HSEsol run on greenockite (CdS) finished: NAC-corrected ω_max at Γ = 306 1/cm [measured: zone-centre LO phonon 305 cm⁻¹ (bulk value, Raman)]